a-InGaZnO$_{4}$, O atom (bonded to 1 In, 1 Ga and 2 Zn; 3.00 Å from the defect) at an O vacancy (charge 0; the missing O was bonded to 1 In, 2 Ga and 1 Zn; nearest metals In at 1.6 Å, Zn at 2.0 Å, Ga at 2.3 Å, Ga at 2.5 Å and Ga at 2.8 Å) by HSE06 on r2SCAN geometries (remark: such values missed their lab check; a learned potential made the glass) -> nuclear quadrupole coupling constant C_Q of ¹⁷O 2.73 MHz
Al(Me-amd)Cl$_{2}$ adsorbed on Al/Ir-terminated IrAl(110), Me-amd: N,N'-dimethylacetamidinate by rev-vdW-DF2 -> zero-point energy change on adsorption (ΔZPE) 0.06 eV, net Bader charge of the adsorbate -0.12 e, adsorption-induced work function shift Δφ for a surface area of 1.02 nm² per adsorbate -0.67 eV, highest harmonic wavenumber of the adsorbate 3066 cm-1
a-SiO$_{2}$ slab with 4.1 surface OH per nm², reaction [C11H19O2]* + Ru(tmm)(CO)3 → [C11H19O2]Ru(tmm)(CO)2* + CO (Ru(tmm)(CO)3 = tricarbonyl(trimethylenemethane)ruthenium) at a full inhibitor layer of 2,2,6,6-tetramethyl-3,5-heptanedione (enol) (bound by Hthd + OH* → C11H19O2* + H2O; 1.4 per nm²), 10 Pa gas pressure, 1.45 nm² cell by transition-state theory on ωB97M-V//r2SCAN+rVV10 (remark: not checked against measurements; an unconfirmed saddle; one patch of a glass that a learned potential made; the reference layer relaxed to a lower form; the slab has a lower form; with estimated vibrations) -> log10 of the site-normalized net reaction rate in s⁻¹ at 150 °C, with competing channels neglected -23.5, log10 of the site-normalized net reaction rate in s⁻¹ at 250 °C, with competing channels neglected -19.3, log10 of the site-normalized net reaction rate in s⁻¹ at 350 °C, with competing channels neglected -16.5
a-GaZnO (Ga:Zn = 2:1), metal with a share of the trapped electrons at interstitial H (charge -1; with two electrons trapped on metals) by LAK ΔSCF on r2SCAN geometries (remark: not checked against measurements; a learned potential made the glass; most sites include a lasting rearrangement of the glass; most sites are probably less stable than at charge +1) -> Ga 2p binding energy shift scatter (1σ, 7 sites where the selected atom is Ga) 0.23 eV
the reaction CH3NCH2* → CH3NCH* + H* on Al/Co-terminated CoAl(110) by r2SCAN+rVV10//rev-vdW-DF2 (remark: not checked against measurements; the slab's lower magnetic state isn't used) -> reaction energy with each species adsorbed separately -0.55 eV
LiMgPdSn in F-43m, r2SCAN structure by HSE06 + Boltzmann transport with a constant mean free path (remark: the same calculation in r2SCAN missed its lab check) -> n$_{H}$(295 K) from the magnitude of the mean Hall coefficient 2.45 ×10²² cm⁻³, μ$_{H}$/λ at 295 K (mean free path λ in nm) 2.12 cm²/Vs
gas-phase dissociation AlMe2(NEtMe)⁻ → AlMe(NEtMe)⁻ + CH3 by ωB97M-V//ωB97X-D3(BJ) (remark: not checked against measurements; the ion is at best metastable) -> energy of dissociation at 0 K 2.31 eV
a-InZnO (In:Zn = 1:1), O atom (bonded to 1 In and 3 Zn; to 2 In and 2 Zn without the defect; 3.06 Å from the defect) at an O vacancy holding one H (charge +1; as H on metal; the missing O was bonded to 1 In and 3 Zn; nearest metals Zn at 1.9 Å, Zn at 2.0 Å, Zn at 2.2 Å, In at 2.4 Å and Zn at 3.0 Å) by r2SCAN (remark: such values missed their lab check; a learned potential made the glass) -> nuclear quadrupole coupling constant C_Q of ¹⁷O 1.96 MHz, η (EFG) 0.68